Calculated properties

HSE predicts that a neutral C self-interstitial in rhombohedral Al2Nb2Ti3C3 (R-3m, rhombohedral) (40-atom cell) has a density of states within about 0.4 eV of the Fermi level of 0.295 states/eV per atom.

GGA-PBEsol predicts that a neutral Nb vacancy defect in tetragonal VNbTi (P4/nmm, tetragonal) (24-atom cell) has a density of states within about 0.4 eV of the Fermi level of 1.454 states/eV per atom.

MS-B86bl gives a Pt-for-Mo substitution (10-fold site) in monoclinic Al4Mo (Cm, monoclinic) (1 in 6) a density of states within about 0.4 eV of the Fermi level of 0.287 states/eV per atom.

DFT-LDA predicts that a neutral Ga antisite on the Zr site (next to 3 Bi, 2 Ga and 10 Zr) in hexagonal Bi3Ga3Zr10 (P-62m, hexagonal) (32-atom cell) has a density of states within about 0.4 eV of the Fermi level of 0.718 states/eV per atom.

r²SCAN+rVV10 predicts that NbW3S3Se5 (Pm) has a density of states within about 0.4 eV of the Fermi level of 0.235 states/eV per atom.

r²SCAN predicts that a neutral Fe antisite on the Nb site (site 2 of 5) in tetragonal FeWNb14 (P4/mmm, tetragonal) (32-atom cell) has a density of states within about 0.4 eV of the Fermi level of 1.002 states/eV per atom.

r²SCAN gives tetragonal Hf3Si2 (P4/mbm, tetragonal) a density of states within about 0.4 eV of the Fermi level of 0.618 states/eV per atom.

HSE predicts that a neutral Ge vacancy in La3RhAl3Ge2 (P31m) (27-atom cell) has a density of states within about 0.4 eV of the Fermi level of 0.391 states/eV per atom.

HSE gives orthorhombic Al8RhIr2 (Immm, orthorhombic) a density of states within about 0.4 eV of the Fermi level of 0.189 states/eV per atom.

DFT-LDA gives a vanadium-for-Ni substitution in rhombohedral perovskite NiLaO3 (1 in 8) (remark: doubtful) a density of states within about 0.4 eV of the Fermi level of 0.351 states/eV per atom.

rev-vdW-DF2 gives rhombohedral Zn4Sc2YMg (R-3m, rhombohedral) a density of states within about 0.4 eV of the Fermi level of 0.672 states/eV per atom.

r²SCAN gives tetragonal RhCs2Br5 (P4/mmm, tetragonal) a density of states within about 0.4 eV of the Fermi level of 0.896 states/eV per atom.

N12 gives a neutral Pt vacancy defect (site 3 of 4) in tetragonal ZnPt9V2 (P4/mmm, tetragonal) (48-atom cell) a density of states within about 0.4 eV of the Fermi level of 0.919 states/eV per atom, a spin polarisation near the Fermi level of 34.54 %, a net spin moment of the cell of 4.689 μB and a largest spin moment on one atom of 0.822 μB.

HSE gives a Co-for-Ni substitution in hexagonal Ni3Pt (P63/mmc, hexagonal) (1 in 18) (remark: doubtful: the cells may be in different spin or electronic states, so their differences needn't come from the stated change) a density of states within about 0.4 eV of the Fermi level of 0.317 states/eV per atom, a spin polarisation near the Fermi level of -42.76 %, a net spin moment of the cell of 20.48 μB and a largest spin moment on one atom of 2.347 μB.

GGA-PBEsol gives Sr substituting for Ca (next to 10 Ag and 8 Zn) in Ca2Ag5Zn5 (Pmmm) (1 in 4) a density of states within about 0.4 eV of the Fermi level of 0.427 states/eV per atom.

MS2 predicts that a neutral Ca antisite on the Pd site in tetragonal Pd2CaO4 (I41/a, tetragonal) (28-atom cell) has a density of states within about 0.4 eV of the Fermi level of 0.772 states/eV per atom.